Q: What does HSE06+D3(BJ) give for Sn2S3Se [Cm, #8] (ordered Cm structure with 33% unlike-atom pairs) (remark: doubtful: it includes the strain energy of another functional's geometry)?
A: The relative energy vs. the Cm ordering with 38% heteroatomic pairs is -0.639 meV per atom.